With optB88-vdW, we obtain for TaSSe (space group P-6m2) (at 1 GPa) an atomic volume of 20.8 A^3/atom.

With PBEsol, we obtain for Sr2NbTiO6 (space group P4/mmm) (-3% biaxial strain in the (110) plane) an atomic volume of 12.0 A^3/atom.